{"formula": "tetragonal In3 Rh2 Ru1", "sg": "I4/mmm, No. 139", "xc": "WC", "computed band gap [eV]": 0.00}